{"compound": "Tb2Fe2Si2C", "space_group": "C2/m", "method": "r2SCAN", "plasma energy [eV]": 1.49, "Fermi velocity vF (rms) [×10⁵ m/s]": 2.07, "figure of merit ρ0λ [×10⁻¹⁶ Ω m²]": 49.9, "ωp,min [eV]": 1.22, "max. plasma freq. [eV]": 1.67, "product of bulk resistivity and mean free path (ρ0λ) along the optimal axis [×10⁻¹⁶ Ω m²]": 39.3}
{"compound": "SrRu2Zn2B", "space_group": "P4/mmm", "method": "r2SCAN", "plasma energy [eV]": 3.09, "Fermi velocity vF (rms) [×10⁵ m/s]": 3.05, "figure of merit ρ0λ [×10⁻¹⁶ Ω m²]": 17.7, "ωp,min [eV]": 2.99, "max. plasma freq. [eV]": 3.28, "product of bulk resistivity and mean free path (ρ0λ) along the optimal axis [×10⁻¹⁶ Ω m²]": 17.2}